Crystal  Method  Remark  Adsorption energy at the step's foot, from the free atom (negative if bound) [eV]
single Ru adatom at an A step (with a square microfacet), with Zn in every third site of its edge, of Ru(0001)  DFT (PBEsol)  the same calculation in r2SCAN+rVV10 missed its lab check on metal adatoms; the adatom is metastable, as it's lower once it enters or rearranges the surface; the added element's arrangement is assumed  -7.402